Computed values

According to rev-vdW-DF2, the band of the Si-O stretch of OH bonded to Hf and Si (one mode per cell) at the reacting site before the step O-HfCl3* + glycol → O-HfCl2(OCH2CH2OH)* + HCl (earlier: HfCl4 binds at O-H and loses Cl as HCl) on (101) surface of α-cristobalite SiO2 with 4.9 Q³ silanols/nm² (1.6 nm² cell) has a mean length of the stretching bonds of 1.688 Å.